DFT results

At the HISS+SOC level, SnW$_2$Se$_6$ in #12 (remark: doubtful: so small a gap may close between the k-points) shows a calculated band gap of 0.09 eV. At the hybrid DFT (HSE06) level, In$_3$GaP$_3$As in #38 (ε$_{biax}$ = +2% in the (001) plane) shows a calculated band gap of 1.01 eV. According to hybrid DFT (HSE06), RbBaP in #216 has a calculated band gap of 1.60 eV. According to MS-B86bl, Hf$_2$ZrIr$_6$Pt$_3$ in #12 (ε$_{biax}$ = +0.75% in the (001) plane) has a calculated band gap of 0.00 eV. According to TPSSh, BiSbTe$_3$ in #10 has a calculated band gap of 0.64 eV. According to hybrid DFT (HSE06), Sc$_6$Sn$_2$C in #164 has a calculated band gap of 0.00 eV. According to evGW0@r2SCAN, In$_2$GaAlAs$_4$ in #25 has a calculated band gap of 1.08 eV. At the DFT (r2SCAN) level, Mo$_2$CuGa in #47 shows a calculated band gap of 0.00 eV. In experiments on Al0.5In0.5P (alloy, F-43m), the smallest direct gap is 2.61 eV (film, 6e+17 carriers per cm³, p-type cladding layer in laser structure, photoreflectance). At the hybrid DFT (HSE06) level, CuPt-ordered InAlP2 in R3m (at 3 GPa) shows a calculated band gap of 1.98 eV. At the TM level, TiZr2S2Se4 in C2/m (+2.25% biaxial strain in the (010) plane) shows a calculated band gap of 0.23 eV. At the hybrid DFT (HSE06) level, HfSi$_2$C$_3$ in #156 shows a calculated band gap of 1.62 eV. At the DFT (LDA) level, Zn$_2$YSnN in #123 (at the lattice parameters of Mg$_2$YSnN) shows a calculated band gap of 0.00 eV.